Simulation summary

4H-CSi (space group P6₃mc), complex formed by a substitutional B impurity at the C site and a substitutional Mg impurity at the Si site (B_{C}–Mg_{Si}), 4H polytype, charge -2, spin 1/2, on the quasi-cubic site of C and the quasi-cubic site of Si, about C3v symmetry, nucleus: Si with 4 C at 1.89 to 1.91 Å, 2.89 Å from the atom with the most spin by r2SCAN on HSE06 geometries => net spin on the atom (in its Voronoi cell) 0.004 electrons
baddeleyite-type HfO₂, complex formed by a substitutional F impurity at the O site and a substitutional Nb impurity at the Hf site (F_{O}–Nb_{Hf}), charge -1, spin 1/2, on the O site with 3 Hf at a mean 2.08 Å, about C1 symmetry, nucleus: Hf with 7 O at 2.05 to 2.26 Å, 5.69 Å from the atom with the most spin by HSE06 hybrid DFT (remark: this charge is never the stable one) => net spin on the atom (in its Voronoi cell) -0.005 electrons, net d spin on the atom (in its PAW sphere) -0.005 electrons
diamond (C), complex formed by a substitutional Mg atom and a substitutional O atom (Mg_{C}–O_{C}), charge 0, spin 1, about Cs symmetry, nucleus: C with 3 C at 1.48 to 1.51 Å and 1 Mg at 1.83 Å, 3.23 Å from the atom with the most spin, mean of 2 alike by r2SCAN on HSE06 geometries (remark: the ground state is unsure) => net spin on the atom (in its Voronoi cell) 0.120 electrons
diamond cubic Si, complex formed by a substitutional Zn atom and a Ni interstitial (Zn_{Si}–Niᵢ), charge 0, spin 1, about C3v symmetry, nucleus: Si with 4 Si at 2.35 to 2.37 Å, 4.3 Å from the atom with the most spin, mean of 6 alike by HSE06 hybrid DFT (remark: the ground state is unsure) => net spin on the atom (in its Voronoi cell) 0.022 electrons, net s spin on the atom (in its PAW sphere) 0.001 electrons, net p spin on the atom (in its PAW sphere) 0.005 electrons, net d spin on the atom (in its PAW sphere) 0.002 electrons
HfO₄Zr (space group Pc), complex formed by a substitutional La impurity at the Hf site and a substitutional Sc impurity at the Hf site (La_{Hf}–Sc_{Hf}), polar orthorhombic phase, Hf and Zr in alternate (001) planes, charge -1, spin 1/2, about C1 symmetry, nucleus: Hf with 7 O at 2.05 to 2.20 Å, 3.12 Å from the atom with the most spin by r2SCAN on HSE06 geometries (remark: this charge is never the stable one) => net spin on the atom (in its Voronoi cell) -0.006 electrons
beta-N₄Si₃, complex formed by a substitutional B impurity at the Si site and a substitutional Mg impurity at the Si site (B_{Si}–Mg_{Si}), charge -2, spin 1/2, about Cs symmetry, nucleus: Si with 4 N at 1.72 to 1.74 Å, 1.74 Å from the atom with the most spin by r2SCAN on HSE06 geometries => net spin on the atom (in its Voronoi cell) 0.010 electrons
wurtzite GaN (space group P6₃mc), complex formed by a substitutional Mn impurity at the Ga site and a substitutional Si impurity at the Ga site (Mn_{Ga}–Si_{Ga}), charge +1, spin 2, about Cs symmetry, nucleus: Ga with 4 N at 1.94 to 1.95 Å, 3.2 Å from the atom with the most spin, mean of 2 alike by DD-PBE0 on HSE06 geometries => net spin on the atom (in its Voronoi cell) 0.011 electrons
zincblende InP, complex formed by a substitutional C impurity at the P site and a substitutional Cd impurity at the In site (C_{P}–Cd_{In}), charge -1, spin 1/2, about C3v symmetry, nucleus: P with 3 In at 2.53 to 2.55 Å and 1 Cd at 2.56 Å, 4.3 Å from the atom with the most spin, mean of 3 alike by PBEsol on HSE06 geometries => net spin on the atom (in its Voronoi cell) 0.027 electrons
Ge-I, substitutional Pt atom (Pt_{Ge}), at the measured lattice, charge -1, spin 1/2, about Cs symmetry, nucleus: Ge with 4 Ge at 2.45 to 2.49 Å, 3.85 Å from the atom with the most spin, mean of 2 alike by HSE06 hybrid DFT (remark: sensitive to the k-mesh) => net spin on the atom (in its Voronoi cell) 0.018 electrons, net s spin on the atom (in its PAW sphere) 0.003 electrons, net p spin on the atom (in its PAW sphere) 0.009 electrons
sapphire (Al₂O₃), complex formed by a substitutional La impurity at the Al site and interstitial O (La_{Al}–Oᵢ), charge +1, spin 1/2, about C1 symmetry, nucleus: La with 11 O at 2.12 to 3.04 Å, part of the defect, 2.56 Å from the atom with the most spin by PBEsol on HSE06 geometries => net spin on the atom (in its Voronoi cell) 0.000 electrons
A-type La₂O₃, complex formed by a substitutional F impurity at the O site and a substitutional Zr impurity at the La site (F_{O}–Zr_{La}), charge -1, spin 1/2, on the O site with 6 La at a mean 2.73 Å, about C1 symmetry, nucleus: La with 7 O at 2.40 to 3.01 Å, 3.74 Å from the atom with the most spin by DD-PBE0 on HSE06 geometries (remark: the cell is far too small for this state) => net spin on the atom (in its Voronoi cell) 0.108 electrons
zinc-blende SiGe (space group F-43m), Hg on Si's site, an ordered alloy, charge +1, spin 3/2, about Td symmetry, nucleus: Si with 4 Ge at 2.38 to 2.40 Å, 3.96 Å from the atom with the most spin, mean of 12 alike by PBEsol on HSE06 geometries (remark: the ground state is unsure; probably depends on the cell's size; sensitive to the k-mesh) => net spin on the atom (in its Voronoi cell) 0.035 electrons
zincblende AsGa (space group F-43m), complex formed by a substitutional O impurity at the As site and a H interstitial (O_{As}–Hᵢ), charge +1, spin 1/2, about Cs symmetry, nucleus: Ga with 1 H at 2.26 Å and 3 As at 2.43 to 2.45 Å, with the most spin by HSE06 hybrid DFT (remark: this charge is never the stable one) => net spin on the atom (in its Voronoi cell) 0.304 electrons, net s spin on the atom (in its PAW sphere) 0.063 electrons, net p spin on the atom (in its PAW sphere) 0.235 electrons, net d spin on the atom (in its PAW sphere) 0.005 electrons
baddeleyite (O₂Zr), complex formed by a substitutional C impurity at the O site and a substitutional F impurity at the O site (C_{O}–F_{O}), charge 0, spin 1/2, on the O site with 4 Zr at a mean 2.21 Å and the O site with 3 Zr at a mean 2.09 Å, about C1 symmetry, nucleus: Zr with 5 O at 2.03 to 2.30 Å, 1 C at 2.20 Å and 1 F at 2.35 Å, 2.2 Å from the atom with the most spin by r2SCAN on HSE06 geometries (remark: this charge is never the stable one) => net spin on the atom (in its Voronoi cell) 0.033 electrons
quartz (O₂Si) (space group P3₂21), complex formed by a substitutional Hf impurity at the Si site and a Na interstitial (Hf_{Si}–Naᵢ), charge 0, spin 1/2, about C1 symmetry, nucleus: Si with 4 O at 1.58 to 1.64 Å, 3.52 Å from the atom with the most spin by PBEsol on HSE06 geometries (remark: this charge is never the stable one) => net spin on the atom (in its Voronoi cell) 0.006 electrons
cubic GaP, complex formed by a substitutional N impurity at the P site and a Ga vacancy (N_{P}–V_{Ga}), charge -2, spin 1/2, about C1 symmetry, nucleus: P with 4 Ga at 2.36 to 2.41 Å, 3.96 Å from the atom with the most spin by HSE06 hybrid DFT => net spin on the atom (in its Voronoi cell) 0.039 electrons, net s spin on the atom (in its PAW sphere) 0.002 electrons, net p spin on the atom (in its PAW sphere) 0.024 electrons
HfSiO4 (space group I41/amd), Sn on Hf's site, charge -1, spin 1/2, about D2d symmetry, nucleus: Si with 4 O at 1.61 to 1.63 Å, 3.02 Å from the atom with the most spin, mean of 2 alike by DD-PBE0 on HSE06 geometries (remark: this charge is never the stable one) => net spin on the atom (in its Voronoi cell) 0.003 electrons
anatase TiO2 (space group I41/amd), Mn on Ti's site, charge -2, spin 5/2, about D2d symmetry, nucleus: O with 2 Ti at 1.86 to 1.87 Å and 1 Mn at 2.19 Å, 2.19 Å from the atom with the most spin, mean of 2 alike by r2SCAN on HSE06 geometries => net spin on the atom (in its Voronoi cell) 0.051 electrons
wurtzite AlN, complex formed by a substitutional Hf impurity at the Al site and an Al vacancy (Hf_{Al}–V_{Al}), charge -1, spin 1/2, about C1 symmetry, nucleus: Al with 4 N at 1.87 to 1.89 Å, 1.87 Å from the atom with the most spin by DD-PBE0 on HSE06 geometries => net spin on the atom (in its Voronoi cell) 0.002 electrons
rutile O₂Sn (space group P4₂/mnm), complex formed by a substitutional In impurity at the Sn site and a H interstitial (In_{Sn}–Hᵢ), charge +1, spin 1/2, about C1 symmetry, nucleus: Sn with 6 O at 2.00 to 2.17 Å, 2.17 Å from the atom with the most spin by PBEsol on HSE06 geometries => net spin on the atom (in its Voronoi cell) -0.005 electrons
periclase (MgO), substitutional Hf impurity at the Mg site (Hf_{Mg}), charge 0, spin 1, about C2h symmetry, nucleus: Hf with 6 O at 2.19 to 2.22 Å, part of the defect and with the most spin by HSE06 hybrid DFT => net spin on the atom (in its Voronoi cell) 1.120 electrons, net s spin on the atom (in its PAW sphere) 0.008 electrons, net p spin on the atom (in its PAW sphere) 0.005 electrons, net d spin on the atom (in its PAW sphere) 1.015 electrons